r2SCAN predicts that silver at the magnesium position in Li7Mg [P-6m2, no. 187] (1 in 6) has a density of states within about 0.4 eV of the Fermi level of 0.415 states/eV per atom.